Simulation summary

Calculations on As2 Au1 Sm1 in Pnma with r²SCAN yield a nearest-neighbour As–As distance of 2.58 Å, an Au–As nearest-neighbor distance of 2.70 Å and a Sm–As nearest-neighbor distance of 2.97 Å.
With r²SCAN, we obtain for Cu3 La1 in Pnma a nearest-neighbour Cu–Cu distance of 2.49 Å and a La–Cu nearest-neighbor distance of 2.88 Å.
Calculations on Au4 Pd7 Pt1 in P1̄ with r²SCAN yield a Pd–Au nearest-neighbor distance of 2.76 Å, a nearest-neighbour Pd–Pd distance of 2.76 Å and a Pd–Pt nearest-neighbor distance of 2.79 Å.
Calculations on Cu2 Ga3 Ni1 Sc1 Zr2 in Amm2 with r²SCAN yield a Cu–Ga nearest-neighbor distance of 2.51 Å, a Ni–Ga nearest-neighbor distance of 2.51 Å, a Sc–Ni nearest-neighbor distance of 2.67 Å and a Zr–Ni nearest-neighbor distance of 2.68 Å.
With r²SCAN, we obtain for Ca2 In1 Rh5 Si2 in P4/mbm a Rh–Si nearest-neighbor distance of 2.36 Å, a Rh–In nearest-neighbor distance of 2.82 Å and a Ca–Si nearest-neighbor distance of 2.85 Å.
With r²SCAN, we obtain for Ge1 Pd2 Si1 Y1 in I4mm a Ge–Si nearest-neighbor distance of 2.37 Å, a Pd–Si nearest-neighbor distance of 2.42 Å and an Y–Ge nearest-neighbor distance of 3.17 Å.
With r²SCAN+rVV10, we obtain for HfPSe in P4/nmm a nearest-neighbour P–P distance of 2.51 Å, a Hf–P nearest-neighbor distance of 2.63 Å and a Hf–Se nearest-neighbor distance of 2.79 Å.
With r²SCAN, we obtain for Fe2 Si2 Th1 in I4/mmm a Fe–Si nearest-neighbor distance of 2.37 Å and a Th–Si nearest-neighbor distance of 3.14 Å.
Calculations on Cs1 F6 Ge1 K1 in P312 with r²SCAN yield a Ge–F nearest-neighbor distance of 1.81 Å, a K–F nearest-neighbor distance of 2.61 Å and a Cs–F nearest-neighbor distance of 3.03 Å.
Calculations on Cl4 Li1 Pd1 in P2₁/c with r²SCAN+rVV10 yield a Pd–Cl nearest-neighbor distance of 2.33 Å and a Li–Cl nearest-neighbor distance of 2.50 Å.
Calculations on Cr1 Mo1 Ta2 in P4/mmm with r²SCAN yield a Ta–Cr nearest-neighbor distance of 2.71 Å and a Ta–Mo nearest-neighbor distance of 2.76 Å.
Calculations on I1 O1 Pa1 in R3̄m with r²SCAN+rVV10 yield a Pa–O nearest-neighbor distance of 2.31 Å and a Pa–I nearest-neighbor distance of 3.26 Å.